Simulation summary

| crystal | space group | theory | remark | highest phonon wavenumber at q = 0 (without LO–TO splitting) [cm^-1] |
|---|---|---|---|---|
| Bi1 Sn4 Te5 | I4/m | PBEsol | without LO-TO splitting | 105 |
| Au1 Ba1 Co1 P1 | P4/nmm | SevenNet-l3i5 (machine-learned potential) | without LO-TO splitting | 333 |
| MgLa3Al2 | P4/mmm | PBEsol | without LO-TO splitting | 206 |
| HfSn2S3Se3 | R3 | rVV10 | without LO-TO splitting | 301 |
| Nb5 S2 | I4/mmm | PBEsol | without LO-TO splitting | 303 |
| As1 Ni1 O4 | I4$_{1}$md | PBEsol | without LO-TO splitting | 733 |
| TaTcIrAl | F-43m | PET-OMat-S (machine-learned potential) | without LO-TO splitting | 293 |
| Al2 Ni1 Sr1 | R3m | PET-OMat-S (machine-learned potential) | without LO-TO splitting | 367 |
| Cu1 Te8 V4 | F$\bar{4}$3m | PET-OMat-S (machine-learned potential) | without LO-TO splitting | 266 |
| CaZnP | C2/m | PET-OMat-S (machine-learned potential) | without LO-TO splitting | 263 |
| H6 K2 Ni1 Pd1 | P$\bar{3}$m1 | PBEsol | without LO-TO splitting | 1504 |
| Ag1 Se2 Y1 | P$\bar{3}$m1 | MACE-MPA-0+D3(BJ) (machine-learned potential) | without LO-TO splitting | 195 |
| Ti4Ta4W3 | C2/m | MACE-MPA-0 (machine-learned potential) | without LO-TO splitting | 212 |
| Ge2 Pd3 Si1 Ti3 | P$\bar{6}$2m | SevenNet-l3i5 (machine-learned potential) | without LO-TO splitting | 346 |
| YScPd | Pnma | MACE-MPA-0 (machine-learned potential) | without LO-TO splitting | 188 |
| C1 Ga1 V2 | R$\bar{3}$m | PET-MAD-S 1.6 (machine-learned potential) | without LO-TO splitting | 699 |
| AuCu5Sn6 | P-31m | PBEsol | without LO-TO splitting | 244 |
| F12 Ni1 Ta2 | P$\bar{1}$ | rVV10 | without LO-TO splitting | 701 |
| Au1 Mg1 Zn2 | I$\bar{4}$m2 | PBEsol | without LO-TO splitting | 265 |
| Sc5RhIn4 | P4/mmm | PET-OMat-S (machine-learned potential) | without LO-TO splitting | 260 |
| Co2 In1 Ti2 | P4/mbm | SevenNet-0 (machine-learned potential) | without LO-TO splitting | 221 |
| Au2AgIn | I-4m2 | PET-OMAD-S (machine-learned potential) | without LO-TO splitting | 148 |
| Cl2 F1 Rb1 | P4/mmm | WC | without LO-TO splitting | 440 |
| Cu4 Pd1 Y5 | P4/mmm | PET-OMAD-S (machine-learned potential) | without LO-TO splitting | 170 |
| Ga2 Sr5 | C2/c | PBEsol | without LO-TO splitting | 132 |
| TaNi5 | Cmmm | PBEsol | without LO-TO splitting | 277 |
| Hf5 Rh1 Sb2 | I4/mcm | PBEsol | without LO-TO splitting | 239 |
| Hf1 Si2 Ta2 Zr1 | I4mm | PBEsol | without LO-TO splitting | 364 |
| Au3 In1 Mg2 Y3 | Amm2 | PET-OMat-S (machine-learned potential) | without LO-TO splitting | 248 |
| Rh5 Ru1 Y6 | Cmmm | PET-OMat-S (machine-learned potential) | without LO-TO splitting | 217 |
| Au2 Ca2 Ga1 Mg3 | Cm | PBEsol | without LO-TO splitting | 267 |
| Hf3 Pd1 Ru2 | P4/mmm | PET-OMAD-S (machine-learned potential) | without LO-TO splitting | 190 |